First-principles data

DFT (PBE) run on TiMoSi4 [F222] finished: average volume per atom = 13.9 Å^3/atom
DFT-LDA run on Al4CuPt [R-3m, rhombohedral] finished: electronic density of states near the Fermi level (within about 0.4 eV) = 0.347 states/eV per atom